First-principles data

At the PBE0-D3(BJ)//ωB97X-D3(BJ) level, gaseous CoHF⁺ (triplet, cation of: fluorohydridocobalt) shows an electronic energy of the quintet relative to the triplet of 0.15 eV.

At the rev-vdW-DF2 level, atomic O adsorbed on Ir(111) precovered with 1.9 (MeCp) per nm² (1.61 nm² cell) (remark: this method missed its lab check on clean surfaces) shows a formation energy (against H2O(g) and H2(g)) of 0.40 eV.

According to RPBE, Cl solute at the Rh(111)∥bcc-Ta(110) CSL interface (one solute atom per 0.75 nm², with Ta strained -0.4% and -2.4% to fit a 6:5 surface-cell match at 19.5° rotation) (remark: the same calculation in r2SCAN missed its lab check; an idealized interface, with no sites tried inside the Ta; the conductor would break within itself first) has a Rice-Wang change in the work of separation per solute atom (negative if embrittling) (solute on the Ta fracture surface) of -5.15 eV.

According to HSE06 (relaxed in HSE06), V_O in a-In-Ga-Zn-O (In:Ga:Zn = 1:1:4) (156-atom cell, configuration 1) (remark: a learned potential made the glass; not checked against measurements; the RPA puts such levels lower in energy) has a transition level below conduction band (+2/0, between each charge's most stable site) of -0.02 eV.

According to r2SCAN with semicore states, an O atom (bonded to 3 In and 1 Zn at 1.99 to 2.43 Å) in amorphous InGaZnO4 of low density (5.53 g/cm³) (defect-free, quenched sample 6) (remark: such values missed their lab check; a learned potential made the glass) has a quadrupole coupling C_Q of ¹⁷O of 2.03 MHz.

According to HSE06 on r2SCAN geometries, interstitial Al in amorphous La₂Si₂O₇ (total charge +1, sample mean over the set of cells) (remark: not checked against measurements; a learned potential made the glass; a saddle is unconfirmed; a lower path may be missing) has a barrier to migrate 10 Å from its lowest site of 3.75 eV.

At the r2SCAN level, crystalline InGaZnO₄ (R3m) containing 7.7×10²⁰ cm⁻³ of substitutional Nb on 6.25% of the Ga positions (crystalline, separate Ga and Zn layers, periodic dopants (q = 0, site sym. m), undoped r2SCAN cell, w/o SOC) (remark: not checked against measurements; another form is close in energy, and other methods may prefer it) shows a share of the conduction band edge on Nb of 0.5 % and a spin splitting of the conduction band edge (minority minus majority) of 0.008 eV.

At the ωB97M-V//ωB97X-D3(BJ) level, the gas-phase dissociative electron attachment e⁻ + BF2(NH2) → BF(NH2)⁻ + F (remark: not checked against measurements) shows a thermochemical threshold energy at 0 K of 6.86 eV.

At the RPBE level, the asymmetric 42° grain boundary (5 -1 2)/(2 -1 -1) in MnP-type RhSi (remark: not checked against measurements; a lower structure may exist) shows a grain boundary energy of 1.02 J/m².

According to HSE06 on r2SCAN+rVV10 geometries, tetragonal (P42/nmc) ZrO2 with Si on 6.25% of the cation sites (clamped to the polar phase's (111) plane at -1% biaxial strain, in its own lowest orientation, one quasi-random Zr30Si2O64 cell) (remark: the same calculation in r2SCAN+rVV10 missed its lab check) has an energy relative to the polar Pca21 film of -40.5 meV per formula unit.

According to HSE06 on r2SCAN geometries, a Zn atom (bonded to 4 O; 3.47 Å from the defect) at an O vacancy holding one H (charge +1; as H on metal; the missing O was bonded to 2 In and 2 Zn; nearest metals In at 1.9 Å, Zn at 2.5 Å, In at 2.6 Å, Zn at 3.0 Å and Zn at 3.4 Å) in a-In–Ga–Zn–O with cation ratio In:Ga:Zn = 1:1:2 (remark: such values missed their lab check; a learned potential made the glass) has a quadrupole coupling C_Q of ⁶⁷Zn of 28.7 MHz.

According to HSE06 on r2SCAN geometries, a Ga atom (bonded to 5 O at 1.80 to 2.17 Å) in amorphous indium gallium oxide with an atomic In:Ga ratio of 1:2 (melt-quench model no. 1, without defects) (remark: such values missed their lab check; a learned potential made the glass) has a quadrupole coupling C_Q of ⁷¹Ga of -28.7 MHz.

According to r2SCAN+rVV10, a free-standing (001) film of 6 cation layers cut from polar orthorhombic (Pca21) Hf0.5Zr0.5O2 (polar axis c, Hf and Zr in alternate planes, at +3% biaxial strain, with 1 × (OH⁻ added on the positive face and H⁺ added on the negative face) per 28 Å² cell) (remark: not checked against measurements; sensitive to the arrangement of H; the k-mesh can miss a band edge) has an ionisation energy (polarization's positive face) of 6.85 eV, an ionisation energy (polarization's negative face) of 6.15 eV, an electron affinity (polarization's positive face) of 2.89 eV, an electron affinity (polarization's negative face) of 2.18 eV and a calculated band gap (counting any surface states) of 3.97 eV.

According to r2SCAN on r2SCAN+rVV10 geometries, a C atom (bonded to 3 F and C; C-F 1.33 to 1.37 Å, C-C 1.50 Å) of intact adsorbed hexafluoroacetylacetone (enol) on bare (0001)-oriented ruthenium surface (surface coverage 0.99 nm⁻²) has a Bader charge of C (ground state) of 1.81 e, a Bader charge of C (with the core hole, counting its charge) of 0.78 e and an adsorbate's gain of Bader electrons with the core hole (which overstates the charge transfer) of 0.66.

At the r2SCAN+rVV10 level, an N dangling bond (backed by three Ga) near the interface of Al₂O₃ on GaN(0001) (1.0 Å into the GaN from interface 2, the N face, (000-1), of GaN against Al2O3, total charge 0, reaction: N• + H2 → N-H + H) (remark: one path at one site in one model; the start is hardly a minimum; not checked against measurements) shows an energy of the initial state relative to the neutral dangling bond alone and H2 in the gas of 0.35 eV.

At the r2SCAN level, a Zn atom (bonded to 4 O; 2.87 Å from the defect) at interstitial H (charge +1; as a hydroxyl; nearest metals Zn at 2.3 Å, Zn at 2.4 Å, Zn at 2.4 Å, Zn at 2.5 Å and Zn at 2.9 Å) in amorphous indium zinc oxide with an atomic In:Zn ratio of 1:5 (remark: not checked against measurements; a learned potential made the glass; includes a lasting rearrangement of the glass; without the cell's charged background, about 0.2 eV higher per unit of positive charge; with the core hole its sign may differ) shows an initial-state Zn 1s binding-energy shift (relative to its element's mean in the defect-free film) of 0.01 eV and an initial-state Zn 1s binding-energy shift (relative to the same atom without the defect) of 0.05 eV.

At the r2SCAN level, interstitial Ge in amorphous Al₂O₃ (midgap Fermi level) (remark: not checked against measurements; a learned potential made the glass) shows a most stable charge state of 2 e.

At the LDA on rescaled PBEsol geometries level, the (100) crystal face, with Al as the outermost atomic layer, of cubic AlRu (Pm-3m, No. 221) (without surface reconstruction) (remark: not checked against measurements) shows a surface energy (chemical potentials midway between the pure elements' limits) of 1.40 J/m².

According to r2SCAN on r2SCAN+rVV10 geometries, a surface O atom (bonded to 2 Sn; level with the surface's top heavy atom; one of 6 alike) of bare rutile SnO2(110) has a Bader charge of O (ground state) of -1.19 e and a Bader charge of O (with the core hole, counting its charge) of -0.74 e.

At the HSE06 level, polar orthorhombic (Pca21) Hf₀.₅Zr₀.₅O₂ with Mg on 3.12% of the cation sites and compensating vacancies on 1.56% of the O sites (cell and ions relaxed to zero stress, single Zr₁₆Hf₁₅MgO₆₃ SQS cell) (remark: not checked against measurements) shows a mean optical permittivity of 4.49.

At the RPBE ΔSCF on r2SCAN+rVV10 geometries level, a C atom (in C8H8O2Ru; bonded to H, 2 C and Ru; one of 2 alike) of reacted tricarbonyl(1,3-cyclohexadiene)ruthenium (split into C8H8O2Ru (on Mo and O) and CO (on Mo)) on Mo(110), with half a layer of O in threefold hollows (2×1) (coverage 0.89 per nm²) (remark: not checked against measurements; other products may be lower) shows a core-level C 1s binding-energy shift (relative to C bonded to H, 2 C and Ru in gaseous Ru(chd)(CO)3, 1.41, 1.43 and 2.19 Å from its heavy neighbours, after adding the adsorbate-free surface's work function) of -2.16 eV.

According to r2SCAN on r2SCAN+rVV10 geometries, the reaction Hf-N + NH3 → Hf-NH2 + H-N of one molecule with one Hf-N bond in non-crystalline Hf₂Si₂O₅N₂ (arithmetic mean across 3 typical bonds) (remark: the same calculation in r2SCAN+rVV10 missed its lab check on reaction energies; a learned potential made the glass; the search is unsure in glasses with a metal; at some sites the attacked bond doesn't fully break; at some sites it includes a lasting rearrangement of the glass) has a reaction energy (from the free gas and the empty glass, negative if favourable) of 0.70 eV.

At the transition-state theory on rev-vdW-DF2//r2SCAN+rVV10 level, the reaction OH* + aniline → NHPh* + H2O on OH-terminated 4H-SiC(0001) (one OH per surface Si atom) (A = 0.98 nm², P = 10 Pa) (remark: this method missed its lab check on sticking probabilities; a higher saddle may lie on the way; an unconfirmed saddle; on the hexagonally stacked one of this polytype's two terraces; with estimated vibrations) shows a log10 of the net rate per site in s⁻¹, ignoring competing reactions (150 °C) of -33.2, a log10 of the net rate per site in s⁻¹, ignoring competing reactions (250 °C) of -26.9, a log10 of the net rate per site in s⁻¹, ignoring competing reactions (350 °C) of -22.6 and a log10 of the net rate per site in s⁻¹, ignoring competing reactions (450 °C) of -19.4.

According to r2SCAN+rVV10, wz-GaN:Zn,W with 6.25% Zn and 2.08% W as percentages of all cation sites (cell and ions relaxed to zero stress, single Ga₄₄Zn₃WN₄₈ SQS cell) (remark: not checked against measurements) has an electromechanical coupling kt² of 1.6 %.